DFT results

| Compound | Space group | Case | Functional | Remark | DOS within ~0.4 eV of E$_F$ [states/eV per atom] |
|---|---|---|---|---|---|
| monoclinic TiGeSi | #3 | Sc atom occupying a Ti lattice site (next to 5 Ge, 5 Si and 4 Ti), 25% Sc | revPBE | - | 0.453 |
| trigonal HfReSi | #157 | neutral Si-site vacancy (9-fold site), 27-atom cell | DFT-PBEsol | - | 0.462 |
| hexagonal TaWS$_4$ | #187 | Sb atom occupying a S lattice site (next to 3 W), 6.25% Sb | optB88-vdW | - | 0.523 |
| monoclinic Hf$_2$Ta$_3$CN$_4$ | #8 | - | DFT-PBEsol | - | 0.329 |
| trigonal Hf$_2$MoSiC$_4$ | #156 | - | DFT-PBEsol | - | 0.525 |
| Hf5Nb3N8 | P2/m | neutral Nb vacancy (site 1 of 2), 32-atom cell | revPBE | - | 0.264 |
| trigonal ZrTi$_2$N$_3$ | #164 | Nb atom occupying a Zr lattice site, 25% Nb | DFT-PBEsol | - | 0.396 |
| CuIn2Te4 | I-4 | - | DFT-PBE | doubtful | 0.445 |